First-principles data

[r2SCAN+D3(BJ)] TiSnS2Se2 (space group P-3m1, no. 164), S_Sn^0, 54-atom cell, from the pure elements: formation energy = 2.1 eV
[HSE06] Zr3TiMoC5 (space group Cm, no. 8), B_i^0, 30-atom cell, from the pure elements (remark: doubtful: it includes the strain energy of another functional's geometry): formation energy = 1.2 eV
[PET-OMat-S+D3(BJ) (machine-learned potential)] ZrSn3SSe7 (space group P1, no. 1), Sn_i^0, 24-atom cell, from the pure elements: formation energy = -0.2 eV
[PBEsol] CrNi3Te4 (space group P-43m, no. 215), V_Cr^0, 32-atom cell, from the pure elements: formation energy = 0.5 eV
[WC] In2GaP3 (space group Pmn21, no. 31), V_Ga^0, 24-atom cell, from the pure elements: formation energy = 3.4 eV
[HSE06] T2-Ta5B2Si (space group I4/mcm, no. 140), V_Ta^0 (4-fold site), 32-atom cell, from the pure elements (remark: doubtful: it includes the strain energy of another functional's geometry): formation energy = 3.3 eV
[r²SCAN] RhNiCu2 (space group R-3m), neutral Ni vacancy, 36-atom cell, from the pure elements (remark: doubtful): formation energy = 1.5 eV
[HSE06] YbCu4Al8 (space group Immm), neutral Cu-on-Al antisite (10-fold site), 26-atom cell, from the pure elements (remark: doubtful: it includes the strain energy of another functional's geometry): formation energy = -0.4 eV
[r2SCAN+SOC] TiIr2Ga (space group I4/mmm), neutral Ir-on-Ga antisite, 32-atom cell, from the pure elements (remark: doubtful: it includes the strain energy of another functional's geometry): formation energy = 1.3 eV
[optPBE-vdW] La4RhPtTe2 (space group P2/m, no. 10), V_La^0 (next to 2 Pt, 1 Rh and 3 Te), 32-atom cell, from the pure elements (remark: doubtful: it includes the strain energy of another functional's geometry): formation energy = 3.3 eV
[rev-vdW-DF2] Sr2Rh3PdGe4 (space group P-4m2, no. 115), H_i^0, 30-atom cell, from the pure elements (remark: doubtful: it includes the strain energy of another functional's geometry): formation energy = 0.3 eV
[LAK] TiWPt2Al4 (space group Pmm2, no. 25), Pt_Al^0 (site 4 of 4), 32-atom cell, from the pure elements (remark: doubtful: it includes the strain energy of another functional's geometry): formation energy = 0.7 eV
[r2SCAN+SOC] PdAu7 (space group Fm-3m, no. 225), Pd_i^0, 32-atom cell, Pd-rich (remark: doubtful): formation energy = 3.9 eV
[r²SCAN] La5Pd2Au (space group I4/mcm), neutral La vacancy (12-fold site), 32-atom cell, from the pure elements: formation energy = 1.2 eV
[HSE06] BaMg2InGa (space group I4mm), neutral Ba-on-Mg antisite, 25-atom cell, from the pure elements (remark: doubtful: it includes the strain energy of another functional's geometry): formation energy = 1.3 eV
[r²SCAN] PbCd2Te3 (space group P1), neutral Pb-on-Cd antisite (site 1 of 4), 36-atom cell, from the pure elements: formation energy = 0.6 eV
[PET-OMat-S (machine-learned potential)] Ag14GaSn (space group Amm2, no. 38), Ag_i^0, 32-atom cell, from the pure elements: formation energy = 1.7 eV
[r2SCAN+SOC] RuNiAl12 (space group Amm2), neutral Al vacancy (next to 10 Al and 1 Ru), 42-atom cell, from the pure elements (remark: doubtful: it includes the strain energy of another functional's geometry): formation energy = 0.0 eV
[HSE06] SrRh6SbAs3 (space group P-6m2), neutral Sr interstitial, 33-atom cell, from the pure elements (remark: doubtful: it includes the strain energy of another functional's geometry): formation energy = 5.9 eV
[PBEsol] SrMg2YAu4 (space group R-3m, no. 166), V_Mg^0, 32-atom cell, from the pure elements (remark: doubtful): formation energy = 1.5 eV
[r2SCAN+rVV10] calcite-type FeBO3 (space group R-3c), neutral O vacancy, 40-atom cell, from the pure elements (remark: doubtful: it includes the strain energy of another functional's geometry): formation energy = 5.7 eV
[PET-OMat-S (machine-learned potential)] SnHfNb2S8 (space group P2/m, no. 10), Sn_S^0 (next to 1 Nb and 2 Sn), 24-atom cell, from the pure elements (remark: doubtful: it includes the strain energy of another functional's geometry): formation energy = 1.2 eV
[r2SCAN-L] ordered In0.875Al0.125P0.5As0.5 (space group Pm, no. 6), Al_P^0 (site 3 of 4), 32-atom cell, from the pure elements (remark: doubtful: it includes the strain energy of another functional's geometry): formation energy = 2.3 eV
[vdW-DF3-opt2] SnZnSeTe (space group Cm, no. 8), V_Te^0, 36-atom cell, from the pure elements (remark: doubtful: it includes the strain energy of another functional's geometry): formation energy = 1.2 eV